Computed values

Compound  Space group  Method  Result
triclinic CaGd$_{4}$O$_{7}$  P$\bar{1}$  r2SCAN shifted to the HSE06 gap  refractive index n (λ → ∞) 1.97; electronic dielectric constant 3.87; index of refraction n for 589 nm light 2.00; birefringence in the long-wavelength limit 0.045; birefringence at 589 nm 0.048; Abbe no. 41
Cs2NpSnTe4  P2/m  r2SCAN+rVV10  net magnetic moment μ 0.00 μ_B/atom
hexagonal ZrPt$_{3}$Al$_{2}$  P6$_{3}$/mmc  r2SCAN meta-GGA  Pt–Al nearest-neighbor distance 2.56 Å; Zr–Pt nearest-neighbor distance 2.86 Å
ScSbO4  I41md  r2SCAN shifted to the HSE06 gap  RI at 589 nm (polarization ⊥ c) 1.99; refractive index at 589 nm for light polarized along c 2.08
triclinic C$_{12}$H$_{8}$CdN$_{2}$O$_{5}$  P$\bar{1}$  r2SCAN+rVV10  effective electron mass at 6° to the [1$\bar{1}$$\bar{1}$] direction 1.6 mₑ; effective electron mass at 20° to the [110] direction 4.4 mₑ; effective electron mass at 21° to the [101] direction 13 mₑ
hexagonal BaPdO$_{3}$  P6$_{3}$/mmc  HSE06 hybrid DFT  calculated minimum direct band gap 3.46 eV; calculated energy gap including spin-orbit interaction 3.14 eV
monoclinic BaYAgTe$_{3}$  C2/m  r2SCAN+rVV10  tellurium 5s band centre (filled states only, valence band top at zero) -10.62 eV; occupation n_5p per Te atom 4.9; tellurium 5p band centre (filled states only, valence band top at zero) -2.17 eV
trigonal Nb$_{3}$V$_{4}$Sn$_{2}$  P$\bar{3}$m1  r2SCAN meta-GGA  D(E$_{F}$) with spin-orbit interaction 0.44 per eV per atom